Computed values

| Crystal | Space group | experiment | Functional | Remark | Result |
|---|---|---|---|---|---|
| LiNbO3-type MgSiO₃ | - | MgSiO3 (enstatite, Pbca): Poisson's ratio 0.22; MgSiO3 (perovskite, Pnma): longitudinal speed of sound 10.88 km/s (298 K), transverse speed of sound 6.69 km/s (298 K); MgSiO3 (phase not stated): Debye temperature 710 K | rigid-ion Morse (force field) | - | elastic stiffness c44 77.33 GPa; VRH Poisson's ratio 0.305; aggregate compressional wave velocity VP 9.422 km s⁻¹; transverse acoustic velocity vT in polycrystalline form 4.990 km s⁻¹; Debye temperature derived from elastic moduli 801.4 K |
| TiCu | P63/mmc | Cu0.5Ti0.5 (alloy, amorphous): Debye temperature 326 K (calorimetric, melt-spun ribbon, from low-temperature T^3 term, pulse calorimetry); TiCu (amorphous): Poisson's ratio 0.36 (293 K) | EAM (force field) | doubtful: it relaxed to a cell whose proportions differ from the given one's by over 8% | elastic stiffness c44 35.73 GPa; VRH Poisson's ratio 0.353; aggregate compressional wave velocity VP 4.727 km s⁻¹; transverse acoustic velocity vT in polycrystalline form 2.250 km s⁻¹; Debye temperature derived from elastic moduli 305.3 K |
| Ca3Hf3Si2C2 | P-4m2 | - | PET-MAD-S 1.6 (machine-learned potential) | - | elastic stiffness c44 54.35 GPa; VRH Poisson's ratio 0.215; aggregate compressional wave velocity VP 5.447 km s⁻¹; transverse acoustic velocity vT in polycrystalline form 3.282 km s⁻¹; Debye temperature derived from elastic moduli 403.1 K |
| TiNb₂CN₂ | P-3m1, trigonal | - | PET-OMat-S (machine-learned potential) | - | elastic stiffness c44 157.4 GPa; VRH Poisson's ratio 0.282; aggregate compressional wave velocity VP 7.981 km s⁻¹; transverse acoustic velocity vT in polycrystalline form 4.400 km s⁻¹; Debye temperature derived from elastic moduli 661.8 K |
| Mn₃PtCo₂Sb₃ (manganese platinum cobalt antimonide) | P3m1, trigonal | - | PET-OMat-S (machine-learned potential) | - | elastic stiffness c44 44.88 GPa |
| InAlNSb | P3m1, trigonal | - | MACE-MPA-0 (machine-learned potential) | - | elastic stiffness c44 24.57 GPa |
| wurtzite GaAs | P63mc | GaAs (F-43m): Poisson's ratio 0.24, longitudinal speed of sound 5.24 km/s, transverse speed of sound 3.35 km/s (300 K), Debye temperature 360 K (300 K); GaAs (zinc blende, F-43m): microindentation hardness 721 kgf/mm² (20 g load, PMT-3 microhardness tester) | GFN1-xTB (tight binding) | - | elastic stiffness c44 23.48 GPa; VRH Poisson's ratio 0.272; Vickers hardness predicted by an empirical model 4.458 GPa; aggregate compressional wave velocity VP 4.345 km s⁻¹; transverse acoustic velocity vT in polycrystalline form 2.432 km s⁻¹; Debye temperature derived from elastic moduli 279.2 K |
| Mg-Co-Ga compound MgCo₆Ga₆ | P6/mmm, hexagonal | - | PET-OMat-S (machine-learned potential) | - | elastic stiffness c44 45.85 GPa |
| ordered Ga₀.₅Al₀.₅As₀.₅Sb₀.₅ | P3m1, trigonal | - | PET-MAD-S 1.6 (machine-learned potential) | - | elastic stiffness c44 27.83 GPa |
| Cu-Pt-Ga compound Cu₆PtGa | P4/mmm, tetragonal | - | PET-OMat-S (machine-learned potential) | - | elastic stiffness c44 68.31 GPa |
| Mg5HgS6 | P3m1 | - | PET-OMat-S (machine-learned potential) | - | elastic stiffness c44 17.64 GPa; VRH Poisson's ratio 0.347; aggregate compressional wave velocity VP 5.099 km s⁻¹; transverse acoustic velocity vT in polycrystalline form 2.470 km s⁻¹; Debye temperature derived from elastic moduli 287.7 K |
| ordered Sn₀.₁₂₅Ge₀.₈₇₅ | P3m1, trigonal | - | PET-MAD-S 1.6 (machine-learned potential) | - | elastic stiffness c44 28.59 GPa |
| GaAl₂P₃ (gallium aluminum phosphide) | P3m1, trigonal | - | GFN1-xTB (tight binding) | - | elastic stiffness c44 32.23 GPa |
| ordered Cd₀.₈Hg₀.₂S | R3m, rhombohedral | - | Stillinger-Weber (force field) | - | elastic stiffness c44 34.49 GPa |
| Fe₃Mn₆GeSi₂ | P-3m1, trigonal | - | MACE-MPA-0 (machine-learned potential) | - | elastic stiffness c44 62.18 GPa |
| ordered MgSn₀.₅Ge₀.₅O₃ | R3, rhombohedral | - | rigid-ion Morse (force field) | - | elastic stiffness c44 57.75 GPa; VRH Poisson's ratio 0.294; aggregate compressional wave velocity VP 7.188 km s⁻¹; transverse acoustic velocity vT in polycrystalline form 3.885 km s⁻¹; Debye temperature derived from elastic moduli 586.5 K |
| CuAlTi2O6 | R3 | - | MACE-MPA-0 (machine-learned potential) | - | elastic stiffness c44 61.57 GPa; VRH Poisson's ratio 0.325; aggregate compressional wave velocity VP 7.906 km s⁻¹; transverse acoustic velocity vT in polycrystalline form 4.024 km s⁻¹; Debye temperature derived from elastic moduli 620.6 K |
| SnSi₂ (tin silicide) | P3m1, trigonal | - | GFN1-xTB (tight binding) | - | elastic stiffness c44 25.39 GPa |
| TaNb3VN5 | R3m | - | PET-MAD-S 1.6 (machine-learned potential) | - | elastic stiffness c44 155.0 GPa; VRH Poisson's ratio 0.344; aggregate compressional wave velocity VP 6.272 km s⁻¹; transverse acoustic velocity vT in polycrystalline form 3.057 km s⁻¹; Debye temperature derived from elastic moduli 468.8 K |
| ordered Sn₀.₅Ge₀.₅ | P-3m1, trigonal | - | PET-MAD-S 1.6 (machine-learned potential) | - | elastic stiffness c44 19.72 GPa; VRH Poisson's ratio 0.303; Vickers hardness predicted by an empirical model 3.253 GPa; aggregate compressional wave velocity VP 3.758 km s⁻¹; transverse acoustic velocity vT in polycrystalline form 1.999 km s⁻¹; Debye temperature derived from elastic moduli 215.3 K |
| ordered Ga₂.₅In₀.₅N₂As | P3m1, trigonal | - | PET-MAD-S 1.6 (machine-learned potential) | - | elastic stiffness c44 1.13 GPa; VRH Poisson's ratio 0.403 |
| HfNb₂CrC₄ (hafnium niobium chromium carbide) | R3m, rhombohedral | - | PET-OMat-S (machine-learned potential) | - | elastic stiffness c44 176.6 GPa; VRH Poisson's ratio 0.244; aggregate compressional wave velocity VP 7.196 km s⁻¹; transverse acoustic velocity vT in polycrystalline form 4.189 km s⁻¹; Debye temperature derived from elastic moduli 621.9 K |
| aleksite (PbBi₂S₂Te₂) | - | - | LDA | - | elastic stiffness c44 35.70 GPa; VRH Poisson's ratio 0.260 |
| TiSiC₂ | P6₃mc, hexagonal | - | PET-OMat-S (machine-learned potential) | - | elastic stiffness c44 42.18 GPa; VRH Poisson's ratio 0.310; aggregate compressional wave velocity VP 8.869 km s⁻¹; transverse acoustic velocity vT in polycrystalline form 4.654 km s⁻¹; Debye temperature derived from elastic moduli 678.4 K |